Calculated properties

Within ωB97X-D3(BJ), WF6 + PH3 → W(PH2)F5 + HF (gas-phase protonolysis) is found to have a new W–P bond length in the first product of 2.46 Å, a Mayer bond order of the new W-P bond in the first product of 1.16, a q_Hirshfeld(W) in product 1 of 0.86 e, a H-F bond length in the second product (bond formed by the reaction) of 0.93 Å and a Mayer bond order (MBO) of the newly formed H–F bond in the second product of 0.97.